Calculated properties

With r2SCAN+rVV10, we obtain for the (10-1) surface of K3GdBr6 (C2) a ΔE_ads(CO) with the XC functional of this run of -0.55 eV and a CO bond distance in the adsorbed state of 1.123 Å.
With DFT-r2SCAN, we obtain for the (213) surface of HfCrCo (Amm2) an E_surf of 2.3 J/m^2.
Calculations on the (110) face of silver magnesium gallium telluride AgMgGaTe3 (#122) with r2SCAN+rVV10 yield an ionization potential of 5.6 eV.
Calculations on the (301) face of lead indium iodide Pb2InI5 (#140) with r2SCAN+rVV10 (remark: perhaps lowered by a distortion) yield an E_surf of 0.3 J/m^2.
Calculations on Mg2HgCdSe4 (I-42m) with DFT-r2SCAN yield a bulk modulus K of 50 GPa.
With r2SCAN+rVV10, we obtain for InGeTe3 (#148) an atomic volume of 32 Å^3/atom.
Calculations on the (0001) surface of MnPtAl (P63/mmc) with DFT-r2SCAN yield a work function φ of 3.8 eV.
Calculations on the platinum tin sulfide PtSnS (#198) with DFT-HSE06 yield a calculated direct gap E_g^dir of 1.47 eV.
Calculations on ordered Ba0.75Sr0.25O (#160) with r2SCAN0 yield a total magnetic moment per atom of 0.0 Bohr magnetons per atom.
With DFT-r2SCAN, we obtain for interstitial H in Ti3MoC3 (Cmcm) a binding energy of a single interstitial H atom of 0.55 eV, a change in cell volume induced by one extra hydrogen atom of 0.6 Å³ and a change in total cell magnetisation on addition of one hydrogen atom of 0.00 μB.
With DFT-r2SCAN, we obtain for the (51-2) face of silver zinc gallium sulfide AgZnGaS3 (#8) an E_surf of 0.5 J/m^2.
With DFT-r2SCAN, we obtain for interstitial H in TaW7 (P4/mmm) a binding energy of a single interstitial H atom of -0.60 eV, a change in cell volume induced by one extra hydrogen atom of 2.8 Å³ and a change in total cell magnetisation on addition of one hydrogen atom of 0.00 μB.
With DFT-r2SCAN, we obtain for FePd6 intermetallic (#12) a bulk modulus K of 185 GPa.
With r2SCAN+rVV10, we obtain for the Ag interstitial in ordered CdSe0.25S0.75 (#31) (remark: may include the filling of a band) a binding energy of a single interstitial Ag atom of -1.89 eV.
With r2SCAN with the RPA's correction, we obtain for a neutral O vacancy in rutile IrO2 a formation energy of a neutral O vacancy including the random phase approximation correction of 3.56 eV.
Calculations on Ba6Ni5O15 (R32) with DFT-r2SCAN (remark: the magnetic order is undecided) yield a total magnetic moment per atom of 0.1 Bohr magnetons per atom.
Calculations on the europium molybdenum oxide EuMoO4 (#88) with r2SCAN+U yield a bulk modulus K of 76 GPa.
Calculations on MgPtIn intermetallic (#62) with DFT-r2SCAN yield an atomic volume of 19 Å^3/atom.
With DFT-r2SCAN, we obtain for MgNi4As2 (P42/mnm) a bulk modulus K of 150 GPa.
Calculations on LaMg6Sn2 intermetallic (#12) with DFT-r2SCAN yield a formation energy per atom of -0.3 eV/atom.
With r2SCAN+rVV10, we obtain for the barium indium telluride BaIn4Te7 (#31) an atomic volume of 37 Å^3/atom.
With DFT-r2SCAN, we obtain for an isolated Mn solute atom in yttrium copper germanide Y2CuGe3 (#69) an enthalpy of dissolution per Mn atom of 0.28 eV, an enthalpy of dissolution per Mn atom at saturation of 0.76 eV and a misfit volume of Mn of 5.9 Å³.
With DFT-r2SCAN, we obtain for the (0001) face of zirconium rhodium germanide ZrRh3Ge2 (#194) an E_surf of 1.7 J/m^2.
With DFT-HSE06, we obtain for the iron gallium oxide FeGaO4 (#14) a calculated band gap of 1.1 eV.
With DFT-HSE06, we obtain for ordered PtSe0.25S0.75 (#115) a calculated band gap of 1.6 eV.
With DFT-r2SCAN, we obtain for AuZn16Si15O48 (#1) (remark: the magnetic order is undecided) a total magnetic moment per atom of 0.0 Bohr magnetons per atom.
With DFT-r2SCAN, we obtain for MgPdZn2 intermetallic (#139) a total magnetic moment per atom of 0.0 Bohr magnetons per atom.
With DFT-r2SCAN, we obtain for the (100) face of ruthenium niobium oxide RuNbO4 (#109) a work function φ of 5.9 eV.
With r2SCAN+rVV10, we obtain for Sc2PTe (#166) a theoretical density of 4.76 g/cm3, an E_compound − E_competing phases of 37 meV/atom, a cohesive energy E_c of 5.22 eV/atom and a total DOS at the Fermi energy of 0.44 per eV per atom.
With r2SCAN, harmonic, we obtain for the niobium nitride Nb2N3 (#62) a r2SCAN frequency of the lowest optical mode at Γ (negative values denote imaginary frequencies) of 114 cm^-1, a r2SCAN wavenumber of the highest optical mode at Γ excluding the non-analytical term of 770 cm^-1, a lowest r2SCAN vibrational frequency among modes that double the unit cell (negative for an imaginary mode) of -80 cm^-1, a r2SCAN imaginary soft-mode frequency (most negative value, 0 if none) of -80 cm^-1 and a maximum phonon frequency (r2SCAN) of 770 cm^-1.
With DFT-r2SCAN, we obtain for Al31Bi intermetallic (#221) a theoretical density of 3.26 g/cm3, an E_compound − E_competing phases of 63 meV/atom and a total DOS at the Fermi energy of 0.36 per eV per atom.
With DFT-r2SCAN, we obtain for ordered HoTe0.2S0.8 (#166) a modulus of rigidity (G) of 46 GPa and a Young's modulus E of 119 GPa.